First-principles data

orthorhombic Ag-Cu compound Ag2Cu7 (110) (Immm), 6.3 Å film / LDA (remark: doubtful) / near-Fermi-level density of states (DOS, window half-width ≈ 0.2 eV): 0.308 states/eV per atom
tetragonal Hf-Ta-Mo compound HfTa5Mo4 (110) (P4/mmm), 4.5 Å film / r²SCAN+rVV10 (remark: doubtful) / near-Fermi-level density of states (DOS, window half-width ≈ 0.2 eV): 1.054 states/eV per atom
orthorhombic HfTi2C (hafnium titanium carbide) (Cmmm) / mBEEF / near-Fermi-level density of states (DOS, window half-width ≈ 0.2 eV): 0.744 states/eV per atom / mean carrier speed at the Fermi energy: 3.031 10⁵ m/s
tetragonal La4SnSe3 (lanthanum tin selenide) (I4/mmm), (100) surface, 12.3 Å film / GGA-PBEsol / near-Fermi-level density of states (DOS, window half-width ≈ 0.2 eV): 0.397 states/eV per atom
rhombohedral Ba-Zn-Al compound BaZnAl2 (R-3m) / r²SCAN+D3(BJ)-ATM / near-Fermi-level density of states (DOS, window half-width ≈ 0.2 eV): 0.556 states/eV per atom / mean carrier speed at the Fermi energy: 4.964 10⁵ m/s
Mg2InBi (Pmmn), (100) surface, 8.0 Å film / vdW-DF3-opt1 (remark: doubtful) / near-Fermi-level density of states (DOS, window half-width ≈ 0.2 eV): 0.415 states/eV per atom
orthorhombic Ca-Pd-Au compound Ca6PdAu5 (010) (Cmmm), 7.5 Å film / HSE (remark: doubtful) / near-Fermi-level density of states (DOS, window half-width ≈ 0.2 eV): 0.423 states/eV per atom
tetragonal Pt-Ni compound PtNi5 (110) (P4/mmm), 5.5 Å film / r²SCAN+rVV10 / near-Fermi-level density of states (DOS, window half-width ≈ 0.2 eV): 1.358 states/eV per atom / DOS spin polarization near EF: -71.62 % / largest single-site spin moment (m_max): 0.957 Bohr magnetons
rhombohedral Ag-Cu-Ni-Sn compound AgCu3Ni2Sn2 (11-20) (R-3m), 4.3 Å film / LDA (remark: doubtful) / near-Fermi-level density of states (DOS, window half-width ≈ 0.2 eV): 0.515 states/eV per atom
tetragonal CaAuCuGe2 (calcium gold copper germanide) (I-4m2), (100) surface, 4.2 Å film / r²SCAN+SOC (remark: doubtful) / near-Fermi-level density of states (DOS, window half-width ≈ 0.2 eV): 0.389 states/eV per atom
trigonal Rh-Co-Ni compound Rh2Co3Ni (11-20) (P3m1), 7.7 Å film / GGA-PBEsol / near-Fermi-level density of states (DOS, window half-width ≈ 0.2 eV): 1.462 states/eV per atom / DOS spin polarization near EF: -35.54 % / largest single-site spin moment (m_max): 1.979 Bohr magnetons
monoclinic Hf-Pt-Ga compound Hf2PtGa2 (C2/m) / SG4 / near-Fermi-level density of states (DOS, window half-width ≈ 0.2 eV): 0.671 states/eV per atom
Ir2In3 (P-3m1), (0001) surface, 5.5 Å film / v2-sregTM (remark: doubtful) / near-Fermi-level density of states (DOS, window half-width ≈ 0.2 eV): 0.733 states/eV per atom
tetragonal Zr-Pd compound ZrPd3 (100) (I4/mmm), 5.9 Å film / r²SCAN / near-Fermi-level density of states (DOS, window half-width ≈ 0.2 eV): 0.688 states/eV per atom
cubic Ti-W compound TiW3 (Fm-3m) / LDA / near-Fermi-level density of states (DOS, window half-width ≈ 0.2 eV): 0.791 states/eV per atom / mean carrier speed at the Fermi energy: 5.807 10⁵ m/s
rhombohedral AuCrTe2 (gold chromium telluride) (R-3m), (10-10) surface, 5.7 Å film / HSE / near-Fermi-level density of states (DOS, window half-width ≈ 0.2 eV): 0.182 states/eV per atom / DOS spin polarization near EF: 24.24 % / largest single-site spin moment (m_max): 3.914 Bohr magnetons
Mg3IrAu2 (P4/mmm), (110) surface, 6.6 Å film / optB86b-vdW (remark: doubtful) / near-Fermi-level density of states (DOS, window half-width ≈ 0.2 eV): 0.386 states/eV per atom
trigonal LaGa2Si2 (lanthanum gallium silicide) (P-3m1), (11-20) surface, 12.8 Å film / HSE / near-Fermi-level density of states (DOS, window half-width ≈ 0.2 eV): 0.401 states/eV per atom
monoclinic Ta2V2C3 (tantalum vanadium carbide) (C2/m) / GGA-PBEsol / near-Fermi-level density of states (DOS, window half-width ≈ 0.2 eV): 0.517 states/eV per atom / Voigt–Reuss–Hill shear modulus: 145.4 GPa / isotropic Young's modulus in the Voigt–Reuss–Hill (VRH) scheme: 365.9 GPa / Poisson's ratio (Voigt–Reuss–Hill average): 0.258 / polycrystalline longitudinal sound velocity: 6.462 km s⁻¹ / polycrystalline transverse sound velocity: 3.689 km s⁻¹
orthorhombic La-Ir-Ga compound La5IrGa2 (010) (Pbam), 12.1 Å film / HSE12s / near-Fermi-level density of states (DOS, window half-width ≈ 0.2 eV): 0.846 states/eV per atom
orthorhombic Hf4TiC2N3 (010) (Immm), 9.0 Å film / TM / near-Fermi-level density of states (DOS, window half-width ≈ 0.2 eV): 0.236 states/eV per atom
Mn2FeGa (Fm-3m), (110) surface, 8.2 Å film / LDA / near-Fermi-level density of states (DOS, window half-width ≈ 0.2 eV): 0.926 states/eV per atom / DOS spin polarization near EF: 14.30 % / largest single-site spin moment (m_max): 3.481 Bohr magnetons
orthorhombic HfZrAs2S2 (100) (Imm2), 5.3 Å film / GGA-PBEsol (remark: doubtful) / near-Fermi-level density of states (DOS, window half-width ≈ 0.2 eV): 0.331 states/eV per atom
SrAuP (I41md), (100) surface, 6.4 Å film / SG4 (remark: doubtful) / near-Fermi-level density of states (DOS, window half-width ≈ 0.2 eV): 0.404 states/eV per atom